{"compound": "cleavage of the HfF₄–H₂O bond in gas-phase HfF₄(OH₂)", "method": "ωB97M-V//ωB97X-D3(BJ)", "remark": "not checked against measurements", "ΔE_diss(0 K) [eV]": 0.75}
{"compound": "gas-phase dissociation HfCp2Cl2 → HfCp2Cl + Cl", "method": "r²SCAN-D4//ωB97X-D3(BJ)", "remark": "not checked against measurements", "ΔE_diss(0 K) [eV]": 4.60}
{"compound": "removal of one hydrogen atom from a free CF₃CF=CH₂ molecule to leave CF₃CFCH", "system": "parent molecule: 2,3,3,3-tetrafluoropropene", "method": "ωB97M-V//ωB97X-D3(BJ)", "remark": "not checked against measurements", "ΔE_diss(0 K) [eV]": 4.95}
{"compound": "the gas-phase dissociation AlCl2(OH) → AlCl2 + OH", "method": "CCSD(T)//ωB97X-D3(BJ)", "remark": "not checked against measurements", "ΔE_diss(0 K) [eV]": 5.48}
{"compound": "gas-phase dissociation cyclopentanone → C5H7O (SMILES O=C1[CH]CCC1) + H", "method": "PBE0-D3(BJ)//ωB97X-D3(BJ)", "remark": "not checked against measurements", "ΔE_diss(0 K) [eV]": 3.69}
{"compound": "removal of one chlorine atom from an isolated HfOCl molecule to leave HfO", "method": "PBE0-D3(BJ)//ωB97X-D3(BJ)", "remark": "not checked against measurements", "ΔE_diss(0 K) [eV]": 4.42}
{"compound": "gas-phase dissociation W(OMe)2 → W(OMe) + OCH3", "method": "CCSD(T)//ωB97X-D3(BJ)", "remark": "not checked against measurements; a ground state's spin is unsure", "ΔE_diss(0 K) [eV]": 5.19}
{"compound": "removal of one iodine atom from an isolated SiFI₂ molecule to leave SiFI", "method": "r²SCAN-D4//ωB97X-D3(BJ)", "remark": "not checked against measurements", "ΔE_diss(0 K) [eV]": 1.71}
{"compound": "removal of one hydrogen atom from an isolated CHFCl₂ molecule to leave CFCl₂", "method": "ωB97M-V//ωB97X-D3(BJ)", "remark": "not checked against measurements", "ΔE_diss(0 K) [eV]": 4.13}
{"compound": "removal of one bromine atom from an isolated CHBr₃ molecule to leave CHBr₂", "method": "PBE0-D3(BJ)//ωB97X-D3(BJ)", "remark": "not checked against measurements", "ΔE_diss(0 K) [eV]": 2.48}
{"compound": "removal of one chlorine atom from an isolated HfCl₃(NH₃) molecule to leave HfCl₂(NH₃)", "method": "PBE0-D3(BJ)//ωB97X-D3(BJ)", "remark": "not checked against measurements", "ΔE_diss(0 K) [eV]": 5.37}
{"compound": "removal of one hydrogen atom from an isolated CHFI₂ molecule to leave CFI₂", "method": "B2GP-PLYP-D3(BJ)//ωB97X-D3(BJ)", "remark": "not checked against measurements", "ΔE_diss(0 K) [eV]": 3.92}
{"compound": "gas-phase dissociation MoMeF4 → MoF4 + CH3", "method": "PBE0-D3(BJ)//ωB97X-D3(BJ)", "remark": "not checked against measurements", "ΔE_diss(0 K) [eV]": 1.82}
{"compound": "the gas-phase dissociation ZnH(NEt2) → ZnH + NEt2", "method": "B2GP-PLYP-D3(BJ)//ωB97X-D3(BJ)", "remark": "not checked against measurements", "ΔE_diss(0 K) [eV]": 3.11}
{"compound": "removal of one bromine atom from an isolated InClBr molecule to leave InCl", "method": "CCSD(T)//ωB97X-D3(BJ)", "remark": "not checked against measurements", "ΔE_diss(0 K) [eV]": 1.29}
{"compound": "gas-phase dissociation Ru(acac)(CO) → Ru(CO) + acac", "system": "acac: acetylacetonato", "method": "B2GP-PLYP-D3(BJ)//ωB97X-D3(BJ)", "remark": "not checked against measurements", "ΔE_diss(0 K) [eV]": 3.90}
{"compound": "the gas-phase dissociation Sn(OH) → Sn + OH", "method": "ωB97M-V//ωB97X-D3(BJ)", "remark": "not checked against measurements; an atom's spin-orbit lowering may be too small", "ΔE_diss(0 K) [eV]": 3.71}
{"compound": "gas-phase dissociation GaMe3(PMe3) → GaMe2(PMe3) + CH3", "method": "PBE0-D3(BJ)//ωB97X-D3(BJ)", "remark": "not checked against measurements", "ΔE_diss(0 K) [eV]": 3.13}
{"compound": "gas-phase dissociation SeCl(NEtMe) → Se(NEtMe) + Cl", "method": "ωB97M-V//ωB97X-D3(BJ)", "remark": "not checked against measurements", "ΔE_diss(0 K) [eV]": 2.56}
{"compound": "gas-phase atomization of ReH to Re + H", "method": "r²SCAN-D4//ωB97X-D3(BJ)", "remark": "not checked against measurements", "ΔE_diss(0 K) [eV]": 2.33}
{"compound": "gas-phase dissociation SnH2(tBu) → SnH2 + tBu", "method": "ωB97M-V//ωB97X-D3(BJ)", "remark": "not checked against measurements", "ΔE_diss(0 K) [eV]": 1.32}
{"compound": "the gas-phase dissociation SiH2F(NsBu2) → SiH2F + NsBu2", "method": "PBE0-D3(BJ)//ωB97X-D3(BJ)", "remark": "not checked against measurements", "ΔE_diss(0 K) [eV]": 3.96}
{"compound": "gas-phase dissociation MoO2Cl(OMe) → MoO2Cl + OCH3", "method": "r²SCAN-D4//ωB97X-D3(BJ)", "remark": "not checked against measurements", "ΔE_diss(0 K) [eV]": 4.17}
{"compound": "the gas-phase dissociation HOCH2CH2OH → CH2CH2OH + OH", "system": "parent molecule: ethylene glycol", "method": "B2GP-PLYP-D3(BJ)//ωB97X-D3(BJ)", "remark": "not checked against measurements", "ΔE_diss(0 K) [eV]": 3.96}
{"compound": "gas-phase dissociation InH(OMe) → InH + OCH3", "method": "ωB97M-V//ωB97X-D3(BJ)", "remark": "not checked against measurements", "ΔE_diss(0 K) [eV]": 1.76}
{"compound": "gas-phase atomization of ScH to Sc + H", "method": "PBE0-D3(BJ)//ωB97X-D3(BJ)", "remark": "not checked against measurements; a ground state's spin is unsure", "ΔE_diss(0 K) [eV]": 2.30}
{"compound": "removal of one hydrogen atom from an isolated GeH₃(SiH₃) molecule to leave GeH₂(SiH₃)", "method": "PBE0-D3(BJ)//ωB97X-D3(BJ)", "remark": "not checked against measurements", "ΔE_diss(0 K) [eV]": 3.34}
{"compound": "the gas-phase dissociation Zr(GeH3)Cl3 → Zr(GeH3)Cl2 + Cl", "method": "PBE0-D3(BJ)//ωB97X-D3(BJ)", "remark": "not checked against measurements", "ΔE_diss(0 K) [eV]": 5.07}
{"compound": "the gas-phase dissociation GaMe(OiPr) → GaMe + OiPr", "method": "PBE0-D3(BJ)//ωB97X-D3(BJ)", "remark": "not checked against measurements", "ΔE_diss(0 K) [eV]": 2.31}
{"compound": "the gas-phase dissociation PtI3 → PtI2 + I", "method": "ωB97M-V//ωB97X-D3(BJ)", "remark": "not checked against measurements; includes a large, rough spin-orbit shift", "ΔE_diss(0 K) [eV]": 1.17}
{"compound": "gas-phase dissociation dmbd → CH3C(CH2)C(CH2)2 + H", "system": "parent molecule: 2,3-dimethyl-1,3-butadiene", "method": "CCSD(T)//ωB97X-D3(BJ)", "remark": "not checked against measurements", "ΔE_diss(0 K) [eV]": 3.86}
{"compound": "the gas-phase dissociation AlHCl → AlCl + H", "method": "PBE0-D3(BJ)//ωB97X-D3(BJ)", "remark": "not checked against measurements", "ΔE_diss(0 K) [eV]": 1.54}